{"formula": "isolated Ru adatom on Ru(0001) with 0.25 ML of Au substituted into the surface layer", "xc": "r2SCAN+rVV10", "remark": "not checked against measurements; the slab's magnetism may be an artefact; the added element's arrangement is assumed", "activation energy for adatom hopping along the easiest direction [eV]": 1.392}
{"formula": "a single Mo adatom on Cu(111) with Pd in a quarter of its top layer", "xc": "GGA-PBEsol", "remark": "not checked against measurements; the added element's arrangement is assumed", "activation energy for adatom hopping along the easiest direction [eV]": 0.126}
{"formula": "one Ru atom adsorbed on two W monolayers grown pseudomorphically on Mo(110)", "xc": "RPBE", "remark": "not checked against measurements; the added element's arrangement is assumed", "activation energy for adatom hopping along the easiest direction [eV]": 0.814}
{"formula": "a single Ir adatom on Co(0001) under 1.5% of biaxial tension", "xc": "RPBE", "remark": "not checked against measurements", "activation energy for adatom hopping along the easiest direction [eV]": 0.152}
{"formula": "Ru adatom on Pt(111)", "xc": "RPBE", "remark": "the same calculation in r2SCAN+rVV10 missed its lab check on barriers", "activation energy for adatom hopping along the easiest direction [eV]": 0.246}
{"formula": "Co adatom on Ir(100)", "xc": "GGA-PBEsol", "remark": "the same calculation in r2SCAN+rVV10 missed its lab check on barriers", "activation energy for adatom hopping along the easiest direction [eV]": 0.987, "E_a for exchange with a surface atom [eV]": 1.367}
{"formula": "single W adatom on a 2-ML pseudomorphic Nb film on W(110)", "xc": "GGA-PBEsol", "remark": "not checked against measurements; the added element's arrangement is assumed", "activation energy for adatom hopping along the easiest direction [eV]": 0.387}
{"formula": "In_1 on clean InAs(110)", "xc": "rev-vdW-DF2", "remark": "the same calculation in r2SCAN+rVV10 missed its lab check on barriers", "activation energy for adatom hopping along the easiest direction [eV]": 0.169, "activation energy for adatom hopping in the second easiest direction [eV]": 0.513}